| compound | space group | case | functional | result |
|---|---|---|---|---|
| MnCoPtGa | F-43m | - | PBEsol+DMFT | largest lasting moment of a d shell in the paramagnet 3.665 μB; largest instantaneous moment of a d shell 3.803 μB |
| VSn4Se10 | C2/m | - | PBEsol+DMFT | largest lasting moment of a d shell in the paramagnet 1.403 μB; largest instantaneous moment of a d shell 2.138 μB; mass enhancement of the quasiparticles 1.964 |
| CuBS2 | I-42d | manganese atom occupying a boron lattice site, 1 in 8 | PBEsol+DMFT | largest lasting moment of a d shell in the paramagnet 4.378 μB; largest instantaneous moment of a d shell 4.459 μB |
| shandite-type Pd3Tl2S2 | - | - | PBEsol+DMFT | largest lasting moment of a d shell in the paramagnet 0.053 μB; largest instantaneous moment of a d shell 0.802 μB; mass enhancement of the quasiparticles 1.053 |
| Ti2PtAl3 | P6_3/mmc | - | PBEsol+DMFT | largest lasting moment of a d shell in the paramagnet 0.423 μB; largest instantaneous moment of a d shell 1.683 μB; mass enhancement of the quasiparticles 1.332 |
| CuCN2 | Cmcm | sheet, 2 layers | PBEsol+DMFT | largest lasting moment of a d shell in the paramagnet 0.046 μB; largest instantaneous moment of a d shell 0.575 μB; mass enhancement of the quasiparticles 1.065 |
| AlB2-type CrB2 | - | - | PBEsol+DMFT | largest lasting moment of a d shell in the paramagnet 1.055 μB; largest instantaneous moment of a d shell 2.145 μB |
| Y3RhAl3Ge2 | P-62m | - | PBEsol+DMFT | largest lasting moment of a d shell in the paramagnet 0.018 μB; largest instantaneous moment of a d shell 1.172 μB; mass enhancement of the quasiparticles 1.012 |